First-principles data

ZnO (P63mc) with H on 1.39% of the O sites (5.9×10²⁰ cm⁻³), periodic array of neutral dopants, at the undoped r2SCAN lattice, no spin-orbit coupling
functional: TASK on r2SCAN geometries
remark: not checked against measurements
change in energy with doping of the lowest level arising from valence band edge splitting: -0.285 eV
SW of the lowest VBM sublevel: 11 %
ΔE on doping of the 2nd-lowest split VBM level: 0.011 eV
spectral weight w of the second-lowest-lying state split from the VB edge: 83 %

Zn2SnO4 (P4122) doped with 1.5×10^21 cm^-3 H on O sites (3.12% substitution), ordered neutral dopant array, site next to 3 zinc and 1 tin atoms, undoped r2SCAN cell, site symmetry 1, no spin-orbit coupling
functional: TASK on r2SCAN geometries
remark: not checked against measurements
change in energy with doping of the lowest level arising from valence band edge splitting: -0.072 eV
SW of the lowest VBM sublevel: 22 %
ΔE on doping of the 2nd-lowest split VBM level: 0.008 eV
spectral weight w of the second-lowest-lying state split from the VB edge: 54 %

Fd-3m silicon host with magnesium impurities at 3.12% occupancy of the Si site (1.5×10²¹ cm⁻³), periodic dopants in the neutral charge state, lattice vectors of the r2SCAN-relaxed undoped host, spin-orbit effects omitted
functional: r²SCAN
remark: not checked against measurements; its carriers are neither clearly free nor bound; the valence band edge is ill-defined
change in energy with doping of the lowest level arising from valence band edge splitting: -0.633 eV
SW of the lowest VBM sublevel: 31 %
ΔE on doping of the 2nd-lowest split VBM level: 0.511 eV
spectral weight w of the second-lowest-lying state split from the VB edge: 65 %

Zn-doped Si (Fd-3m, 7.7×10²⁰ cm⁻³, 1.56 at.% substitutional Zn), periodic dopants in the neutral charge state, lattice vectors of the r2SCAN-relaxed undoped host, spin-orbit effects omitted
functional: TASK on r2SCAN geometries
remark: not checked against measurements
change in energy with doping of the lowest level arising from valence band edge splitting: -0.598 eV
SW of the lowest VBM sublevel: 21 %
ΔE on doping of the 2nd-lowest split VBM level: 0.335 eV
spectral weight w of the second-lowest-lying state split from the VB edge: 77 %

ZnO (hexagonal, P63mc) with 2.78% P occupancy on the Zn site (1.2×10²¹ cm⁻³), periodic charge-neutral dopants, lattice of the undoped crystal from r2SCAN, site point group m, no spin-orbit coupling
functional: HSE06 on r2SCAN geometries
remark: not checked against measurements; another form is close in energy, and other methods may prefer it
change in energy with doping of the lowest level arising from valence band edge splitting: -0.221 eV
SW of the lowest VBM sublevel: 8 %
ΔE on doping of the 2nd-lowest split VBM level: -0.037 eV
spectral weight w of the second-lowest-lying state split from the VB edge: 35 %
doping-induced shift of the third-lowest split valence band edge level: 0.065 eV
spectral weight of the third-lowest split valence-band-edge level: 30 %

R3m-phase InGaZnO4 doped on the O site at S/(S + O) = 2.78 at.% (1.4×10²¹ S atoms/cm³), Ga, Zn in separate layers, ordered array of neutral dopants, site adjacent to 1 Ga and 3 Zn atoms, undoped-host r2SCAN cell, site point group Cs, SOC off
functional: r²SCAN
remark: not checked against measurements; another form is close in energy, and other methods may prefer it
change in energy with doping of the lowest level arising from valence band edge splitting: -0.289 eV
SW of the lowest VBM sublevel: 32 %
ΔE on doping of the 2nd-lowest split VBM level: 0.265 eV
spectral weight w of the second-lowest-lying state split from the VB edge: 56 %

diamond (Fd-3m structure) in which antimony substitutes for 3.12% of the carbon atoms (5.5×10²¹ impurities per cubic centimeter), periodic dopants in the neutral charge state, lattice vectors of the r2SCAN-relaxed undoped host, spin-orbit effects omitted
functional: TASK on r2SCAN geometries
remark: not checked against measurements
change in energy with doping of the lowest level arising from valence band edge splitting: -2.214 eV
SW of the lowest VBM sublevel: 10 %
ΔE on doping of the 2nd-lowest split VBM level: 0.270 eV
spectral weight w of the second-lowest-lying state split from the VB edge: 82 %

InN (space group P6_3mc) doped with 8.9×10²⁰ cm⁻³ of C replacing 2.78% of the In atoms, periodic charge-neutral dopants, lattice of the undoped crystal from r2SCAN, site point group m, no spin-orbit coupling
functional: HSE06 on r2SCAN geometries
remark: not checked against measurements
change in energy with doping of the lowest level arising from valence band edge splitting: -0.144 eV
SW of the lowest VBM sublevel: 23 %
ΔE on doping of the 2nd-lowest split VBM level: -0.056 eV
spectral weight w of the second-lowest-lying state split from the VB edge: 7 %
doping-induced shift of the third-lowest split valence band edge level: 0.015 eV
spectral weight of the third-lowest split valence-band-edge level: 42 %

Zn2SnO4 (P4122) doped with Zr on 3.12% of the Zn sites (7.7×10²⁰ cm⁻³), dopants: neutral and periodic, site neighbors: 6 O, lattice: undoped r2SCAN, site symmetry: 2, SOC: off
functional: LAK on r2SCAN geometries
remark: not checked against measurements; another form is close in energy, and other methods may prefer it
change in energy with doping of the lowest level arising from valence band edge splitting: -0.257 eV
SW of the lowest VBM sublevel: 9 %
ΔE on doping of the 2nd-lowest split VBM level: 0.011 eV
spectral weight w of the second-lowest-lying state split from the VB edge: 78 %

O-doped BP (F-43m, 6.25% of P sites substituted, 2.7×10²¹ cm⁻³), periodic impurity array (q = 0), undoped r2SCAN latt. params., site sym. 3m, w/o SOC
functional: r²SCAN
remark: not checked against measurements
majority-spin VB edge shift (doped − undoped), lowest split level: -0.408 eV
weight of the valence band maximum (VBM) state in its lowest split level, majority spin: 13 %
energy of the second-lowest majority-spin VBM-derived level relative to the undoped VBM: -0.251 eV
majority-spin spectral weight of the second-lowest level of the split valence band edge: 58 %
doping-induced shift of the third-lowest level of the split top of the valence band, majority-spin: 0.361 eV
percentage spectral weight of the third-lowest split VBM level, majority-spin channel: 15 %

cubic BN (F-43m) containing 2.7×10²¹ cm⁻³ substitutional Ge on N sites (3.12% site fraction), periodic impurity array (q = 0), undoped r2SCAN latt. params., site sym. 3m, w/o SOC
functional: r²SCAN
remark: not checked against measurements; another form is close in energy, and other methods may prefer it
majority-spin VB edge shift (doped − undoped), lowest split level: -0.462 eV
weight of the valence band maximum (VBM) state in its lowest split level, majority spin: 22 %
energy of the second-lowest majority-spin VBM-derived level relative to the undoped VBM: -0.417 eV
majority-spin spectral weight of the second-lowest level of the split valence band edge: 49 %
doping-induced shift of the third-lowest level of the split top of the valence band, majority-spin: 1.611 eV
percentage spectral weight of the third-lowest split VBM level, majority-spin channel: 10 %

Ge-site-doped SiGe (F-43m) with 7.3×10²⁰ Zn atoms per cm³ (3.12% of that sublattice), ordered alloy, neutral dopants in a periodic supercell, undoped r2SCAN lattice parameters, without SOC
functional: r²SCAN
remark: not checked against measurements
change in energy with doping of the lowest level arising from valence band edge splitting: -0.673 eV
SW of the lowest VBM sublevel: 13 %
ΔE on doping of the 2nd-lowest split VBM level: 0.251 eV
spectral weight w of the second-lowest-lying state split from the VB edge: 85 %

GaN (hexagonal, P63mc) with 2.78% Sn occupancy on the N site (1.2×10²¹ cm⁻³), periodic dopants in the neutral charge state, lattice vectors of the r2SCAN-relaxed undoped host, spin-orbit effects omitted
functional: LAK on r2SCAN geometries
remark: not checked against measurements
majority-spin VB edge shift (doped − undoped), lowest split level: -0.119 eV
weight of the valence band maximum (VBM) state in its lowest split level, majority spin: 79 %
energy of the second-lowest majority-spin VBM-derived level relative to the undoped VBM: 1.636 eV
majority-spin spectral weight of the second-lowest level of the split valence band edge: 11 %

heavily bismuth-doped 4H-SiC (P6_3mc) with 1.56% carbon-site substitution (7.6×10²⁰ cm⁻³), periodic supercell, dopant charge state q = 0, h site next to 4 Si, undoped r2SCAN cell parameters, site point group 3m, SOC not included
functional: TASK on r2SCAN geometries
remark: not checked against measurements; another form is close in energy, and other methods may prefer it; the valence band edge is ill-defined
change in energy with doping of the lowest level arising from valence band edge splitting: -0.176 eV
SW of the lowest VBM sublevel: 68 %
ΔE on doping of the 2nd-lowest split VBM level: 0.587 eV
spectral weight w of the second-lowest-lying state split from the VB edge: 27 %

MgZnO2 (Pmc21) with Nb on 12.5% of the Zn sites (2.6×10²¹ cm⁻³), ordered alloy, periodic array of neutral dopants, at the undoped r2SCAN lattice, site symmetry m, no spin-orbit coupling
functional: r²SCAN
remark: not checked against measurements; the host is distorted throughout the cell; another form is close in energy, and other methods may prefer it
majority-spin VB edge shift (doped − undoped), lowest split level: -0.508 eV
weight of the valence band maximum (VBM) state in its lowest split level, majority spin: 15 %
energy of the second-lowest majority-spin VBM-derived level relative to the undoped VBM: -0.112 eV
majority-spin spectral weight of the second-lowest level of the split valence band edge: 49 %

Te-site-doped 2H-MoTe2 (P63/mmc) with an atomic ratio C/(Te + C) of 2.08% (5.4×10²⁰ cm⁻³), neutral dopants periodically arranged in the layered bulk, cell fixed to the undoped r2SCAN+rVV10 one, spin-orbit interaction omitted
functional: LAK on r2SCAN+rVV10 geometries
remark: not checked against measurements
change in energy with doping of the lowest level arising from valence band edge splitting: -0.085 eV
SW of the lowest VBM sublevel: 85 %
ΔE on doping of the 2nd-lowest split VBM level: 0.708 eV
spectral weight w of the second-lowest-lying state split from the VB edge: 8 %